NaTl2CaCl5 in Cmc21
functional: r2SCAN+rVV10
per-atom electron population of the occupied Tl(6s) states: 1.9
mean energy of the filled thallium 6s states measured from the valence band edge: -3.12 eV
per-atom electron population of the occupied Tl(6p) states: 0.8
per-atom electron population of the occupied Cl(3p) states: 5.6
mean energy of the filled chlorine 3p states measured from the valence band edge: -2.00 eV

Y6RuIn3 in P21/m
functional: DFT (r2SCAN)
per-atom electron population of the occupied In(5p) states: 2.3
occupied In 5p band centre relative to E_F: -1.96 eV

Pd2Pt5Sn in Pbam
functional: DFT (r2SCAN)
per-atom electron population of the occupied Sn(5p) states: 2.5
occupied Sn 5p band centre relative to E_F: -4.95 eV

Pd3BiTe in P2/m
functional: DFT (r2SCAN)
per-atom electron population of the occupied Te(5s) states: 1.8
occupied Te 5s band centre relative to E_F: -11.88 eV
per-atom electron population of the occupied Te(5p) states: 4.1
occupied Te 5p band centre relative to E_F: -3.74 eV

AuSnSb2 in Cmmm
functional: r2SCAN+rVV10
per-atom electron population of the occupied Au(5d) states: 9.6
occupied Au 5d band centre relative to E_F: -5.03 eV
per-atom electron population of the occupied Sn(5s) states: 1.7
occupied Sn 5s band centre relative to E_F: -6.73 eV
per-atom electron population of the occupied Sn(5p) states: 2.4
occupied Sn 5p band centre relative to E_F: -3.11 eV

C18H38FeN14Ni in P-1
functional: r2SCAN+rVV10
per-atom electron population of the occupied Ni(3d) states: 8.4
mean energy of the filled nickel 3d states measured from the valence band edge: -1.65 eV
per-atom electron population of the occupied Fe(3d) states: 6.8
mean energy of the filled iron 3d states measured from the valence band edge: -1.75 eV
per-atom electron population of the occupied C(2p) states: 2.7
mean energy of the filled carbon 2p states measured from the valence band edge: -5.70 eV

ScSbSe in P4/nmm
functional: DFT (r2SCAN)
per-atom electron population of the occupied Se(4p) states: 4.7
occupied Se 4p band centre relative to E_F: -4.58 eV

Fr2CO3·3H2O in P2/c
functional: DFT (r2SCAN)
per-atom electron population of the occupied H(1s) states: 0.4
mean energy of the filled hydrogen 1s states measured from the valence band edge: -7.31 eV
per-atom electron population of the occupied C(2p) states: 1.4
mean energy of the filled carbon 2p states measured from the valence band edge: -5.69 eV
per-atom electron population of the occupied O(2p) states: 5.0
mean energy of the filled oxygen 2p states measured from the valence band edge: -3.46 eV